DFT results

LiIn2SbS2 (I-4m2) (on the lattice of LiIn2AsS2) was studied in LDA, where its DOS within ~0.2 eV of EF equals 0.108 states/eV per atom. Within r2SCAN+SOC, WPd2Ag (P4/mmm) is found to have a DOS within ~0.2 eV of EF of 0.480 states/eV per atom and an average Fermi velocity of 5.845 10⁵ m/s. Within r2SCAN, BaAg2Sn2 (I4/mmm) (+1.5% biaxial strain in the (100) plane, other dimensions held) is found to have a DOS within ~0.2 eV of EF of 0.368 states/eV per atom, a total energy per atom referenced to zero strain of 4.879 meV/atom and an avg. in-plane stress (+ = tension) of 1.841 GPa. ZrCu2Ga (Fm-3m) (-2.25% uniaxial strain along [111]) was studied in HISS+SOC, where its DOS within ~0.2 eV of EF equals 0.225 states/eV per atom, its average Fermi velocity equals 9.736 10⁵ m/s, its total energy per atom referenced to zero strain equals 4.675 meV/atom and its uniaxial normal stress (compression negative) equals -4.816 GPa. Within LDA, Mg2Sc6NO (Fm-3m) (remark: doubtful: the average over energy may be far from the value at the Fermi level itself, and can even change the other way) is found to have a DOS within ~0.2 eV of EF of 0.880 states/eV per atom. Sr2K2NiO2Te2 (I4/mmm) was studied in PBEsol (remark: not the ground state), where its DOS within ~0.2 eV of EF equals 0.417 states/eV per atom, its DOS spin polarization near EF equals -78.47 %, its Hill shear modulus equals 22.82 GPa, its Hill-averaged Young's modulus equals 59.29 GPa, its c11 equals 72.33 GPa and its c12 equals 50.50 GPa. Within HSE06, La2Ir2Au (Immm) is found to have a DOS within ~0.2 eV of EF of 0.488 states/eV per atom. TiHfCN (I-4m2) was studied in mBEEF, where its DOS within ~0.2 eV of EF equals 0.283 states/eV per atom. Within HSE06, La2Pd2GeAs (P-6m2) (at 4 GPa) is found to have a DOS within ~0.2 eV of EF of 0.477 states/eV per atom. Zr5CN4 (P-6m2) (on the lattice of Nb5CN4) was studied in HSE06, where its DOS within ~0.2 eV of EF equals 0.356 states/eV per atom. Within AM05, La2CuGe (Fm-3m) is found to have a DOS within ~0.2 eV of EF of 0.834 states/eV per atom and an average Fermi velocity of 2.963 10⁵ m/s. Within TM, MgZrCuAg (F-43m) is found to have a DOS within ~0.2 eV of EF of 0.469 states/eV per atom and an average Fermi velocity of 4.682 10⁵ m/s. Within r2SCAN, HfZrTi2N4 (I4/mmm) is found to have a DOS within ~0.2 eV of EF of 0.406 states/eV per atom. SnCdSeTe (Pmn21) was studied in rVV10, where its DOS within ~0.2 eV of EF equals 0.286 states/eV per atom, its Hill shear modulus equals 19.65 GPa, its Hill-averaged Young's modulus equals 51.06 GPa and its Voigt-Reuss-Hill Poisson ratio ν_VRH equals 0.299. Within LDA, SrAg5 (F-43m) is found to have a DOS within ~0.2 eV of EF of 0.500 states/eV per atom. V4N3 (I4/mmm) was studied in PBEsol, where its DOS within ~0.2 eV of EF equals 0.652 states/eV per atom. Within r2SCAN, Zr4CO3 (P2/m) is found to have a DOS within ~0.2 eV of EF of 0.324 states/eV per atom. ZrPt2Se6 (P-3m1) (at 8 GPa) was studied in r2SCAN+D3(BJ), where its DOS within ~0.2 eV of EF equals 0.141 states/eV per atom. V2CSn MAX phase (P63/mmc) was studied in SCAN, where its DOS within ~0.2 eV of EF equals 0.662 states/eV per atom. Within r2SCAN, Zr2S (P-3m1) is found to have a DOS within ~0.2 eV of EF of 0.357 states/eV per atom and an average Fermi velocity of 3.982 10⁵ m/s. HfSeTe (P3m1) (+2.4% uniaxial strain along [11-20]) was studied in rVV10, where its DOS within ~0.2 eV of EF equals 0.228 states/eV per atom, its total energy per atom referenced to zero strain equals 3.460 meV/atom and its uniaxial normal stress (compression negative) equals 1.702 GPa. Within LDA, VRh (Pmma) is found to have a DOS within ~0.2 eV of EF of 1.344 states/eV per atom and an average Fermi velocity of 2.892 10⁵ m/s. Within HSE06, PtAu2Zn (P4mm) (on the lattice of NiAu2Zn) is found to have a DOS within ~0.2 eV of EF of 0.199 states/eV per atom and an average Fermi velocity of 12.16 10⁵ m/s. Within r2SCAN, Hg4SSe2Te (P4/mmm) is found to have a DOS within ~0.2 eV of EF of 0.530 states/eV per atom.